DFT results

## a C dangling bond (backed by three Si) near the interface of SiO2 on the polar faces of 4H-SiC, 0.8 Å into the 4H-SiC from interface 2, the C face, (000-1), of 4H-SiC against SiO2, total charge 0, reaction: C-H + H2O → C-OH + H2
HISS results
remark: one path at one site in one model; not checked against measurements
energy of the initial state relative to the neutral passivated site alone and H2O in the gas: -0.17 eV
energy of the final state relative to the neutral passivated site alone and H2O in the gas: 2.30 eV

## As dangling bond (back-bonded to two Ga) near the Al2O3/As-terminated GaAs(001) interface, 0.7 Å into the GaAs from interface 1, the upper As-terminated (001) face of GaAs against Al2O3, total charge 0, reaction: among the atoms of As-H + H2O, a step that breaks As-H and O-H and forms As-As, Al-O and H-H
HISS results
remark: one path at one site in one model; not checked against measurements
energy of the initial state relative to the neutral passivated site alone and H2O in the gas: -0.42 eV
energy of the final state relative to the neutral passivated site alone and H2O in the gas: -1.01 eV

## O3≡Si• dangling bond near the SiO2/Si0.5Ge0.5(001) interface, with the Si0.5Ge0.5 pseudomorphically strained to Si, 3.6 Å into the amorphous SiO2 from interface 2, total charge 0, reaction: Si-H + H2O → Si-OH + H2
DFT-r2SCAN results
remark: one path at one site in one model; an end point may not be fully relaxed; not checked against measurements
energy of the initial state relative to the neutral passivated site alone and H2O in the gas: -0.29 eV
energy of the transition state relative to the neutral passivated site alone and H2O in the gas: 1.22 eV

## dangling orbital on arsenic back-bonded to one In and two Ga atoms close to where Al2O3 meets the In0.5Ga0.5As(110) surface, 1.1 Å into the In0.5Ga0.5As from interface 2, the lower (110) face of In0.5Ga0.5As against Al2O3, total charge 0, reaction: As-H + H2O → As-OH + H2
HISS results
remark: one path at one site in one model; an end point may not be fully relaxed; the path dips below its start; not checked against measurements
energy of the initial state relative to the neutral passivated site alone and H2O in the gas: -0.20 eV